When Sr<sub>24</sub>W<sub>7</sub>MoO<sub>48</sub> in P-1 is calculated with r²SCANh, the magnetization M is 0.0 μB/atom.

When Ag<sub>2</sub>InAlO<sub>4</sub> in P-3m1 is calculated with HSE06, the computed smallest valence-to-conduction band separation at the same k-point is 3.00 eV.

We ran r2SCAN on a (0001) slab of gamma-Ba<sub>4</sub>Ta<sub>2</sub>O<sub>9</sub> in P6<sub>3</sub>/m and found that its electron affinity (semilocal DFT) is -1.05 eV and its semi-local DFT ionization potential (IP) is 3.58 eV.

When ordered Ga<sub>0.25</sub>Al<sub>0.75</sub>As in I-43m is calculated with r2SCAN, the E<sub>f</sub> is -0.6 eV atom⁻¹.

We ran HSE06+D3 on Ge<sub>3</sub>As<sub>2</sub>Se<sub>6</sub> in R-3m and found that its computed bandgap is 0.5 eV.

We ran B3LYP on MnIn<sub>8</sub>Si<sub>7</sub>O<sub>28</sub> in Cm and found that its V/N is 12 Å³ per atom.

We ran r²SCAN+rVV10 on Tl<sub>2</sub>CdGeTe<sub>4</sub> in I-42m and found that its degree of elongation of the equilibrium particle shape is 1.67, its flatness of the Wulff polyhedron is 1, its fraction of the Wulff shape covered by the predominant {hkl} family is 26 %, its average surface energy γ<sub>avg</sub> of the Wulff particle is 0.37 J/m², its E<sub>f</sub> of a 5 nm nanoparticle is -0.234 eV atom⁻¹ and its equilibrium morphology sphericity is 0.94.

We ran r²SCAN+rVV10 on K2Hg2NiBr8 in C2/m and found that its V/N is 29 Å³ per atom.

When Ba<sub>2</sub>Zr<sub>3</sub>S<sub>8</sub> in C2/m is calculated with HSE06, the computed smallest valence-to-conduction band separation at the same k-point is 2.56 eV and the computed SOC-corrected band gap is 2.40 eV.

We ran r²SCAN+U on iron monouranate in Pca2<sub>1</sub> and found that its volumetric mass density is 7.76 g/cc and its formation energy ΔE<sub>cp</sub> relative to the most competing phases is 114 meV/atom.

We ran r2SCAN on K<sub>2</sub>CuSb in Cmcm and found that its E<sub>f</sub> is -0.4 eV atom⁻¹.

When Tb<sub>4</sub>Co<sub>2</sub>C<sub>3</sub> in P2/m is calculated with r2SCAN (remark: 4f moments left out), the maximum on-site magnetic moment is 1.34 Bohr magnetons, the μ<sub>0M</sub> is 0.01 T, the abs((N_↑ − N_↓)/(N_↑ + N_↓)) at E<sub>F</sub> is 6 % and the E(lowest non-FM order) − E(FM) is -39 meV per magnetic atom.

When enargite-type Cu<sub>3</sub>SbS<sub>4</sub> is calculated with r2SCAN, the magnetization M is 0.0 μB/atom.

We ran QSGW on Sr<sub>3</sub>SbBO<sub>3</sub> in P6<sub>3</sub>/mmc and found that its computed bandgap is 4.2 eV.

We ran r2SCAN on B20 rhodium monosilicide and found that its bulk elastic modulus is 246 GPa.

When a neutral Al-site vacancy in Sc<sub>3</sub>Ag<sub>4</sub>Al<sub>4</sub> in Immm is calculated with LDA, the change in total supercell magnetisation on introducing a vacancy is 0.00 Bohr magnetons.